Computed values

Compound & Symmetry & Theory & Formation energy from the elements [eV atom⁻¹] \\
\hline
HgZn2S2Se & P3m1 & LDA & -0.59 \\
monoclinic AuSbSe & No. 12 & PET-OMAD-S (machine-learned potential) & -0.09 \\